Relaxed structures from a DFT study of the step NH2* → NH* + H* (earlier: NH2 is adsorbed alone) on bare Ru(0001)

They can include metastable forms, forms that only their symmetry keeps from distorting, and reference structures, such as a clean host or a free molecule. Many lattices were held, and may come from another functional. Learned potentials proposed many of the starting structures, and made any amorphous part.

A slab (2 H, 1 N and 64 Ru atoms), relaxed in r2SCAN+rVV10 with the first 32 atoms held:
67
Lattice="10.788 0 0 -5.394 9.3427 0 0 0 19" pbc="T T F"
Ru 0 1.557 4.75
Ru 2.697 1.557 4.75
Ru 5.394 1.557 4.75
Ru 8.091 1.557 4.75
Ru -1.348 3.893 4.75
Ru 1.348 3.893 4.75
Ru 4.045 3.893 4.75
Ru 6.743 3.893 4.75
Ru -2.697 6.228 4.75
Ru 0 6.228 4.75
Ru 2.697 6.228 4.75
Ru 5.394 6.228 4.75
Ru -4.045 8.564 4.75
Ru -1.348 8.564 4.75
Ru 1.348 8.564 4.75
Ru 4.045 8.564 4.75
Ru 1.348 0.779 6.876
Ru 4.045 0.779 6.876
Ru 6.743 0.779 6.876
Ru 9.44 0.779 6.876
Ru 0 3.114 6.876
Ru 2.697 3.114 6.876
Ru 5.394 3.114 6.876
Ru 8.091 3.114 6.876
Ru -1.348 5.45 6.876
Ru 1.348 5.45 6.876
Ru 4.045 5.45 6.876
Ru 6.743 5.45 6.876
Ru -2.697 7.786 6.876
Ru 0 7.786 6.876
Ru 2.697 7.786 6.876
Ru 5.394 7.786 6.876
Ru 2.712 1.549 8.993
Ru 0.015 1.551 9
Ru 5.402 1.553 9
Ru 8.098 1.552 8.999
Ru -1.339 3.893 9
Ru 1.365 3.893 8.997
Ru 4.053 3.879 8.998
Ru 6.751 3.89 9
Ru -2.687 6.222 9
Ru 0.01 6.233 8.99
Ru 2.694 6.23 9
Ru 5.415 6.231 9.002
Ru -4.038 8.563 8.998
Ru -1.337 8.56 9.006
Ru 1.358 8.558 9
Ru 4.054 8.558 9.001
Ru 1.351 0.769 11.047
Ru 4.053 0.78 11.047
Ru 9.439 0.773 11.048
Ru -0.039 3.082 11.03
Ru 8.088 3.11 11.049
Ru -1.349 5.449 11.045
Ru 4.1 5.479 11.016
Ru -2.689 7.786 11.05
Ru 0.007 7.785 11.048
Ru 6.746 0.777 11.054
Ru 2.692 3.147 11.116
Ru 5.417 3.11 11.05
Ru 1.375 5.42 11.116
Ru 6.763 5.448 11.052
Ru 2.711 7.801 11.054
Ru 5.407 7.795 11.05
N 2.086 4.314 12.767
H 1.381 3.909 13.377
H 2.803 4.726 13.359

A slab (2 H, 1 N and 64 Ru atoms), relaxed in rev-vdW-DF2 with the first 32 atoms held:
67
Lattice="10.788 0 0 -5.394 9.3427 0 0 0 19" pbc="T T F"
Ru 0 1.557 4.75
Ru 2.697 1.557 4.75
Ru 5.394 1.557 4.75
Ru 8.091 1.557 4.75
Ru -1.348 3.893 4.75
Ru 1.348 3.893 4.75
Ru 4.045 3.893 4.75
Ru 6.743 3.893 4.75
Ru -2.697 6.228 4.75
Ru 0 6.228 4.75
Ru 2.697 6.228 4.75
Ru 5.394 6.228 4.75
Ru -4.045 8.564 4.75
Ru -1.348 8.564 4.75
Ru 1.348 8.564 4.75
Ru 4.045 8.564 4.75
Ru 1.348 0.779 6.876
Ru 4.045 0.779 6.876
Ru 6.743 0.779 6.876
Ru 9.44 0.779 6.876
Ru 0 3.114 6.876
Ru 2.697 3.114 6.876
Ru 5.394 3.114 6.876
Ru 8.091 3.114 6.876
Ru -1.348 5.45 6.876
Ru 1.348 5.45 6.876
Ru 4.045 5.45 6.876
Ru 6.743 5.45 6.876
Ru -2.697 7.786 6.876
Ru 0 7.786 6.876
Ru 2.697 7.786 6.876
Ru 5.394 7.786 6.876
Ru 2.709 1.55 8.999
Ru 0.014 1.552 9.005
Ru 5.401 1.554 9.005
Ru 8.097 1.552 9.004
Ru -1.34 3.894 9.005
Ru 1.362 3.894 9.002
Ru 4.052 3.88 9.004
Ru 6.748 3.889 9.006
Ru -2.688 6.223 9.006
Ru 0.007 6.234 8.997
Ru 2.692 6.23 9.005
Ru 5.41 6.23 9.006
Ru -4.039 8.564 9.003
Ru -1.339 8.561 9.012
Ru 1.356 8.559 9.005
Ru 4.051 8.558 9.007
Ru -0.041 3.082 11.046
Ru 4.098 5.479 11.032
Ru 1.35 0.77 11.064
Ru 4.053 0.781 11.064
Ru 6.746 0.778 11.071
Ru 9.438 0.773 11.064
Ru 2.69 3.145 11.131
Ru 5.413 3.111 11.067
Ru 8.087 3.11 11.065
Ru -1.349 5.449 11.062
Ru 1.371 5.421 11.131
Ru 6.76 5.449 11.067
Ru -2.69 7.786 11.066
Ru 0.007 7.785 11.065
Ru 2.708 7.799 11.07
Ru 5.405 7.794 11.065
N 2.084 4.314 12.783
H 1.372 3.904 13.398
H 2.809 4.732 13.379

A slab (2 H, 1 N and 64 Ru atoms), relaxed in PBEsol with the first 32 atoms held:
67
Lattice="10.788 0 0 -5.394 9.3427 0 0 0 19" pbc="T T F"
Ru 0 1.557 4.75
Ru 2.697 1.557 4.75
Ru 5.394 1.557 4.75
Ru 8.091 1.557 4.75
Ru -1.348 3.893 4.75
Ru 1.348 3.893 4.75
Ru 4.045 3.893 4.75
Ru 6.743 3.893 4.75
Ru -2.697 6.228 4.75
Ru 0 6.228 4.75
Ru 2.697 6.228 4.75
Ru 5.394 6.228 4.75
Ru -4.045 8.564 4.75
Ru -1.348 8.564 4.75
Ru 1.348 8.564 4.75
Ru 4.045 8.564 4.75
Ru 1.348 0.779 6.876
Ru 4.045 0.779 6.876
Ru 6.743 0.779 6.876
Ru 9.44 0.779 6.876
Ru 0 3.114 6.876
Ru 2.697 3.114 6.876
Ru 5.394 3.114 6.876
Ru 8.091 3.114 6.876
Ru -1.348 5.45 6.876
Ru 1.348 5.45 6.876
Ru 4.045 5.45 6.876
Ru 6.743 5.45 6.876
Ru -2.697 7.786 6.876
Ru 0 7.786 6.876
Ru 2.697 7.786 6.876
Ru 5.394 7.786 6.876
Ru 2.711 1.549 8.976
Ru 0.015 1.551 8.98
Ru 5.401 1.553 8.981
Ru 8.098 1.552 8.979
Ru -1.339 3.893 8.98
Ru 1.363 3.893 8.976
Ru 4.053 3.879 8.98
Ru 6.749 3.889 8.981
Ru -2.687 6.222 8.981
Ru 0.009 6.233 8.973
Ru 2.694 6.229 8.982
Ru 5.413 6.23 8.982
Ru -4.038 8.563 8.979
Ru -1.338 8.561 8.987
Ru 1.358 8.558 8.98
Ru 4.052 8.558 8.981
Ru 1.35 0.77 11.012
Ru 4.053 0.779 11.012
Ru 6.746 0.778 11.018
Ru 9.438 0.774 11.011
Ru -0.041 3.082 10.996
Ru 5.415 3.11 11.016
Ru 8.088 3.11 11.012
Ru -1.351 5.449 11.011
Ru 6.76 5.448 11.015
Ru 4.098 5.479 10.985
Ru -2.691 7.785 11.013
Ru 0.006 7.786 11.013
Ru 2.709 7.801 11.018
Ru 5.405 7.794 11.013
Ru 2.688 3.152 11.076
Ru 1.376 5.417 11.076
N 2.087 4.316 12.706
H 1.373 3.906 13.32
H 2.813 4.734 13.301

A slab (2 H, 1 N and 64 Ru atoms), relaxed in r2SCAN+rVV10 with the first 32 atoms held:
67
Lattice="10.788 0 0 -5.394 9.3427 0 0 0 19" pbc="T T F"
Ru 0 1.557 4.75
Ru 2.697 1.557 4.75
Ru 5.394 1.557 4.75
Ru 8.091 1.557 4.75
Ru -1.348 3.893 4.75
Ru 1.348 3.893 4.75
Ru 4.045 3.893 4.75
Ru 6.743 3.893 4.75
Ru -2.697 6.228 4.75
Ru 0 6.228 4.75
Ru 2.697 6.228 4.75
Ru 5.394 6.228 4.75
Ru -4.045 8.564 4.75
Ru -1.348 8.564 4.75
Ru 1.348 8.564 4.75
Ru 4.045 8.564 4.75
Ru 1.348 0.779 6.876
Ru 4.045 0.779 6.876
Ru 6.743 0.779 6.876
Ru 9.44 0.779 6.876
Ru 0 3.114 6.876
Ru 2.697 3.114 6.876
Ru 5.394 3.114 6.876
Ru 8.091 3.114 6.876
Ru -1.348 5.45 6.876
Ru 1.348 5.45 6.876
Ru 4.045 5.45 6.876
Ru 6.743 5.45 6.876
Ru -2.697 7.786 6.876
Ru 0 7.786 6.876
Ru 2.697 7.786 6.876
Ru 5.394 7.786 6.876
Ru 0.004 1.562 9.013
Ru 2.702 1.561 9.019
Ru 5.402 1.554 8.996
Ru 8.098 1.555 8.997
Ru -1.332 3.88 9.009
Ru 1.355 3.883 8.96
Ru 4.044 3.885 9.011
Ru 6.752 3.89 8.999
Ru -2.702 6.23 8.995
Ru 0.019 6.222 9.015
Ru 2.692 6.224 9.01
Ru 5.414 6.229 8.995
Ru -4.037 8.547 9.005
Ru -1.344 8.557 8.994
Ru 1.355 8.561 9.002
Ru 4.057 8.559 8.995
Ru 1.351 0.721 11.046
Ru 4.043 0.794 11.049
Ru 6.747 0.786 11.044
Ru 5.372 3.113 11.05
Ru 6.744 5.434 11.045
Ru -1.398 5.468 11.041
Ru 4.106 5.473 11.041
Ru -2.677 7.786 11.047
Ru 5.385 7.783 11.045
Ru 9.449 0.794 11.052
Ru -0.081 3.061 11.132
Ru 2.783 3.063 11.127
Ru 8.119 3.111 11.052
Ru 1.353 5.508 11.134
Ru -0.006 7.774 11.069
Ru 2.712 7.778 11.066
H 1.351 7.013 12.204
N 1.353 3.856 12.286
H 1.353 3.844 13.305

A slab (2 H, 1 N and 64 Ru atoms), relaxed in rev-vdW-DF2 with the first 32 atoms held:
67
Lattice="10.788 0 0 -5.394 9.3427 0 0 0 19" pbc="T T F"
Ru 0 1.557 4.75
Ru 2.697 1.557 4.75
Ru 5.394 1.557 4.75
Ru 8.091 1.557 4.75
Ru -1.348 3.893 4.75
Ru 1.348 3.893 4.75
Ru 4.045 3.893 4.75
Ru 6.743 3.893 4.75
Ru -2.697 6.228 4.75
Ru 0 6.228 4.75
Ru 2.697 6.228 4.75
Ru 5.394 6.228 4.75
Ru -4.045 8.564 4.75
Ru -1.348 8.564 4.75
Ru 1.348 8.564 4.75
Ru 4.045 8.564 4.75
Ru 1.348 0.779 6.876
Ru 4.045 0.779 6.876
Ru 6.743 0.779 6.876
Ru 9.44 0.779 6.876
Ru 0 3.114 6.876
Ru 2.697 3.114 6.876
Ru 5.394 3.114 6.876
Ru 8.091 3.114 6.876
Ru -1.348 5.45 6.876
Ru 1.348 5.45 6.876
Ru 4.045 5.45 6.876
Ru 6.743 5.45 6.876
Ru -2.697 7.786 6.876
Ru 0 7.786 6.876
Ru 2.697 7.786 6.876
Ru 5.394 7.786 6.876
Ru 0.003 1.563 9.017
Ru 2.701 1.561 9.023
Ru 5.4 1.554 9.002
Ru 8.096 1.555 9.002
Ru -1.335 3.882 9.013
Ru 1.355 3.884 8.969
Ru 4.044 3.886 9.015
Ru 6.751 3.89 9.005
Ru -2.702 6.23 8.999
Ru 0.016 6.223 9.019
Ru 2.693 6.225 9.015
Ru 5.409 6.228 9.001
Ru -4.039 8.55 9.009
Ru -1.346 8.558 9.001
Ru 1.354 8.562 9.007
Ru 4.055 8.56 9.003
Ru 1.35 0.725 11.062
Ru 4.044 0.792 11.065
Ru 6.745 0.787 11.061
Ru 9.447 0.792 11.067
Ru -0.074 3.069 11.146
Ru 2.774 3.068 11.14
Ru 5.374 3.112 11.065
Ru 8.116 3.111 11.067
Ru 6.743 5.434 11.061
Ru -1.396 5.468 11.058
Ru 1.352 5.497 11.147
Ru 4.104 5.472 11.059
Ru -2.679 7.785 11.063
Ru -0.008 7.777 11.083
Ru 2.711 7.781 11.081
Ru 5.385 7.783 11.061
H 1.349 7.012 12.228
N 1.354 3.856 12.32
H 1.354 3.845 13.348

A slab (2 H, 1 N and 64 Ru atoms), relaxed in PBEsol with the first 32 atoms held:
67
Lattice="10.788 0 0 -5.394 9.3427 0 0 0 19" pbc="T T F"
Ru 0 1.557 4.75
Ru 2.697 1.557 4.75
Ru 5.394 1.557 4.75
Ru 8.091 1.557 4.75
Ru -1.348 3.893 4.75
Ru 1.348 3.893 4.75
Ru 4.045 3.893 4.75
Ru 6.743 3.893 4.75
Ru -2.697 6.228 4.75
Ru 0 6.228 4.75
Ru 2.697 6.228 4.75
Ru 5.394 6.228 4.75
Ru -4.045 8.564 4.75
Ru -1.348 8.564 4.75
Ru 1.348 8.564 4.75
Ru 4.045 8.564 4.75
Ru 1.348 0.779 6.876
Ru 4.045 0.779 6.876
Ru 6.743 0.779 6.876
Ru 9.44 0.779 6.876
Ru 0 3.114 6.876
Ru 2.697 3.114 6.876
Ru 5.394 3.114 6.876
Ru 8.091 3.114 6.876
Ru -1.348 5.45 6.876
Ru 1.348 5.45 6.876
Ru 4.045 5.45 6.876
Ru 6.743 5.45 6.876
Ru -2.697 7.786 6.876
Ru 0 7.786 6.876
Ru 2.697 7.786 6.876
Ru 5.394 7.786 6.876
Ru 1.354 3.883 8.946
Ru 0.004 1.561 8.992
Ru 2.702 1.56 8.997
Ru 5.402 1.554 8.978
Ru 8.097 1.555 8.978
Ru -1.333 3.881 8.988
Ru 4.044 3.887 8.99
Ru 6.751 3.89 8.981
Ru -2.703 6.231 8.975
Ru 0.017 6.223 8.994
Ru 2.693 6.224 8.991
Ru 5.412 6.229 8.977
Ru -4.037 8.548 8.985
Ru -1.345 8.558 8.975
Ru 1.354 8.562 8.982
Ru 4.056 8.56 8.978
Ru 1.35 0.723 11.012
Ru 4.041 0.794 11.013
Ru 6.747 0.788 11.009
Ru 9.448 0.795 11.016
Ru 5.371 3.113 11.013
Ru 8.118 3.112 11.015
Ru 6.742 5.435 11.01
Ru -1.399 5.47 11.006
Ru 4.105 5.473 11.009
Ru -2.678 7.787 11.012
Ru -0.005 7.775 11.032
Ru 2.709 7.778 11.03
Ru 5.384 7.782 11.009
Ru -0.075 3.067 11.092
Ru 2.775 3.067 11.086
Ru 1.35 5.503 11.095
N 1.353 3.858 12.238
H 1.348 7.02 12.153
H 1.353 3.845 13.266
